{"formula": "Ca-doped tetragonal (P42/nmc) Hf0.5Zr0.5O2 with Ca on 3.12% of cation sites and compensating vacancies on 1.56% of O sites", "case": "in-plane lattice fixed to the polar phase's (111) plane at +1% biaxial strain, most stable orientation of this phase, one Zr16Hf15CaO63 special quasirandom structure", "xc": "r2SCAN+rVV10", "mean Bader charge of Ca [e]": 1.58, "mean Bader charge of Hf [e]": 2.73, "mean Bader charge of Zr [e]": 2.70, "mean Bader charge of O [e]": -1.36}
{"formula": "adsorbate-free Mo(110)", "case": "surface Mo atom (bonded to 10 Mo, and to C of the adsorbate; 0.1 Å above the adsorbate-free surface's top heavy atom; one of 2 alike) beside reacted tricarbonyl(2,3-dimethylbutadiene)ruthenium (split into C8H10O2Ru (on Mo) and CO (on Mo)), adsorption density 0.89 nm⁻²", "xc": "r2SCAN+rVV10", "remark": "other products may be lower", "shortest bond length Mo-Mo [Å]": 2.63, "longest bond length Mo-Mo [Å]": 3.15, "bond length Mo-C (to the adsorbate) [Å]": 2.12}